{"formula": "Zr7Te", "sg": "Fm-3m", "case": "Cl substituting for Te, 1 in 4", "xc": "r2SCAN+SOC", "electronic density of states near the Fermi level (within about 0.4 eV) [states/eV per atom]": 1.149}
{"formula": "Ga₂ZnPdSr", "sg": "I4̄m2", "case": "neutral vacancy on the Sr sublattice (V_Sr), 25-site supercell, all Δμ = 0 relative to the elemental phases", "xc": "hybrid DFT (HSE06)", "remark": "doubtful: it includes the strain energy of another functional's geometry", "formation enthalpy [eV]": 3.14}
{"formula": "BiInRbH", "sg": "R3m", "case": "Te atom occupying a Bi lattice site (Te_Bi), 1 out of 8", "xc": "MACE-MPA-0 (machine-learned potential)", "substitution energy [eV]": -0.80}
{"formula": "Ag2Al", "sg": "P4/nmm", "case": "Cu substituting for Ag (next to 12 Ag), 1 in 16", "xc": "r2SCAN+SOC", "remark": "doubtful: it includes the strain energy of another functional's geometry", "substitution energy [eV]": 0.42}
{"formula": "CrMoW₂C₄", "sg": "P6̄2m", "xc": "DFT (r2SCAN)", "electronic density of states near the Fermi level (within about 0.4 eV) [states/eV per atom]": 0.328}
{"formula": "Mn3FeAl4", "sg": "P4/mmm", "case": "Os substituting for Fe, 1 in 4", "xc": "MACE-MPA-0 (machine-learned potential)", "remark": "doubtful: it relaxed to a cell whose proportions differ from the given one's by over 8%", "substitution energy [eV]": 0.02}
{"formula": "CaGaI3", "sg": "C2/m", "xc": "DFT (PBEsol)", "formation energy [eV per atom]": -1.25}
{"formula": "Ga₂PtZr₂", "sg": "P4/mbm", "xc": "MACE-MPA-0 (machine-learned potential)", "elastic modulus C44 [GPa]": 103.9, "VRH Poisson's ratio": 0.283, "aggregate compressional wave velocity VP [km s⁻¹]": 4.829, "polycrystalline shear wave velocity [km s⁻¹]": 2.659, "Debye temperature from elastic constants [K]": 336.3}
{"formula": "InLaCa₂Se₃S", "sg": "Pm", "xc": "r2SCAN0", "calculated bandgap [eV]": 1.17}
{"formula": "Pd₂GeO₆", "case": "neutral vacancy on the O sublattice (V_O) (next to 1 Ge and 2 Pd) in a sheet, supercell of 27 atoms", "xc": "LAK", "remark": "doubtful", "electron affinity [eV]": 6.44}
{"formula": "AuLaAsH", "sg": "P3m1", "xc": "sX-LDA", "calculated bandgap [eV]": 0.63}
{"formula": "In6Ga12As3Bi2Sb13", "sg": "Cm", "case": "close pair", "xc": "r2SCAN-L", "calculated HOMO-LUMO gap [eV]": 0.000}
{"formula": "HgSn₂Pb₃Te₆", "sg": "Pm", "case": "Bi atom occupying a Pb lattice site (Bi_Pb) (site 2 of 3), 1 out of 6", "xc": "r2SCAN+rVV10", "electronic density of states near the Fermi level (within about 0.4 eV) [states/eV per atom]": 0.218}
{"formula": "AlPd₂Pt(101) slab", "sg": "I4/mcm", "case": "6.7 Å slab", "xc": "mBEEF", "electronic density of states near the Fermi level (within about 0.2 eV) [states/eV per atom]": 0.621}
{"formula": "AlCa₃O", "sg": "Pm3̄m", "xc": "DFT (PBEsol)", "bulk modulus [GPa]": 55}
{"formula": "Sn₂Si₃C₂Ge₃", "sg": "I4̄m2", "xc": "DFT (r2SCAN)", "electronic density of states near the Fermi level (within about 0.2 eV) [states/eV per atom]": 0.097}